## Hg4S3Se (I4/mmm)
DFT (PBEsol) results
bulk modulus: 79 GPa

## Au2RhSc (I4/mmm)
PET-OMat-S (machine-learned potential) results
bulk modulus: 151 GPa

## Al7N3Sb4 (R3)
PET-OMat-S (machine-learned potential) results
bulk modulus: 81 GPa

## As3Mg2V (Cmc21)
PET-OMAD-S (machine-learned potential) results
bulk modulus: 50 GPa

## CaCu2ScSi2 (P-3m1)
HSE06 hybrid DFT results
bulk modulus: 79 GPa

## CuGa2Pt (I-4m2)
HSE06 hybrid DFT results
bulk modulus: 147 GPa

## chalcopyrite Sb2SiZn
PET-MAD-S 1.6 (machine-learned potential) results
bulk modulus: 55 GPa

## Pd4Si3SnY2 (Amm2)
DFT (PBEsol) results
bulk modulus: 131 GPa

## GaS2ScSeTeZn (P1)
DFT (PBEsol) results
bulk modulus: 29 GPa

## HfMo4Sc (F-43m)
DFT (PBEsol) results
bulk modulus: 192 GPa

## InO2V (R-3m)
DFT (PBEsol) results
bulk modulus: 105 GPa

## HfPdTi (P4/nmm)
MACE-MPA-0 (machine-learned potential) results
bulk modulus: 133 GPa

## PdPtScY (F-43m)
DFT (PBEsol) results
bulk modulus: 122 GPa

## MoSb4V (Cm)
DFT (PBEsol) results
bulk modulus: 111 GPa

## HfRuSn (F-43m)
DFT-LDA results
bulk modulus: 161 GPa

## MoN4Ti2V (P-6m2)
PET-OMAD-S (machine-learned potential) results
bulk modulus: 295 GPa

## As2LaPd (R-3m)
DFT (PBEsol) results
bulk modulus: 98 GPa

## Fe2PdPt (P4/mmm)
DFT (PBEsol) results
bulk modulus: 215 GPa

## S5SeSnTi2 (P3m1)
rVV10 results
bulk modulus: 40 GPa

## Ti3S2Se4 (P3m1)
rVV10 results
bulk modulus: 39 GPa

## La2MoO6Y (P1)
CHGNet 0.3.0 (machine-learned potential) results
remark: not the ground state
bulk modulus: 98 GPa

## Al3CuRh (I4mm)
MACE-MPA-0 (machine-learned potential) results
bulk modulus: 112 GPa

## Sr2CuZnN (P4/mmm)
MACE-MPA-0 (machine-learned potential) results
bulk modulus: 42 GPa

## TaRh (P21/m)
DFT (PBEsol) results
bulk modulus: 250 GPa